Calculated properties

Task: estimate the r2SCAN+rVV10 result for the reaction In(CH3)2* → InCH3* + CH3* (decomposition of an adsorbed fragment; the group's CH3 moves to a surface Al atom that is three or more bonds from its site, and its In atom bonds to a surface N atom that is two bonds from its site) at two bonded surface atoms (Al-H and N-In(CH3)2) on AlN(101̄0) slab, otherwise clean (cell area 1.23 nm²) (remark: the saddle may be that of another motion).
Answer: saddle-point distance R(C···Al) of the bond formed in the reaction 3.05 angstrom, saddle-point distance R(In···N) of the bond formed in the reaction 3.43 angstrom and TS bond length of the scissile In-C bond 2.20 angstrom